DFT results

amorphous 4:1:1 indium-gallium-zinc oxide, In atom (neighbours O at 2.12, 2.13, 2.14, 2.14 and 2.15 Å; H at 2.07 Å; nearest metal Zn at 2.92 Å; 2.07 Å from the defect) at an O vacancy holding one H (charge 0; as H on metal; the missing O was bonded to 3 In; nearest metals Ga at 2.0 Å, In at 2.3 Å, In at 2.3 Å, In at 2.6 Å and In at 3.7 Å) by r²SCAN (remark: not checked against measurements; a learned potential made the glass; the structure isn't a minimum in HSE06; it may ionize in a larger cell; this method's Ga and In couplings were 30 to 70% too small in two measured radicals; the isotropic part lacks core polarization; this form is never the stable one in HSE06) => isotropic ¹¹⁵In HFCC 122 MHz, smallest-magnitude eigenvalue of the In-115 hyperfine matrix 107 MHz, intermediate-magnitude principal value of the ¹¹⁵In hyperfine tensor 109 MHz, largest-magnitude eigenvalue of the In-115 hyperfine matrix 150 MHz
hydroxylated (101) face of α-cristobalite SiO₂ with 4.9 OH nm⁻² present as single silanols, band of the antisymmetric Si-O stretch of O bonded to two Si (one mode per cell) at the reacting site before the step O-SiMe3* + AlMe3 → O-AlMe2* + SiMe4 (earlier: SiMe3(NMe2) binds at O-H and loses NMe2 as HNMe2), cell area 1.6 nm² by GGA-PBEsol => average interatomic distance in the bonds that stretch 1.637 Å
cubic zinc monosulfide (space group F-43m, No. 216), N_S at the ISF on the (111) plane, q = -1 by r²SCAN (remark: not checked against measurements) => dopant segregation energy at the site closest to the fault plane, taken from the side of the polar fault with the lower dopant energy, negative values meaning segregation is favored 0.035 eV, dopant segregation energy at the most favorable site near the fault, taken from the side of the polar fault with the lower dopant energy, negative values meaning segregation is favored 0.009 eV
the aqueous cleavage of the Al-Sb bond of AlCl2(H2O)-SbH2 (a cluster model of AlSb) by HF, 3 further explicit waters, etchant at 1 mol/L, a path on which the metal first binds the new group by ωB97M-V/C-PCM//B3LYP-D4 (remark: this method missed its lab check; the metal has fewer neighbors than in many solids, so may react far more easily than its film; the metal may hold too few waters; ωB97M-V's barriers on metals are below measured ones) => ΔG‡(25 °C, largest rise from reactants or any earlier minimum) 32.2 kJ/mol, base-10 logarithm of the per-bond Eyring rate in s⁻¹ at 25 °C and an etchant concentration of 1 mol L⁻¹ 7.1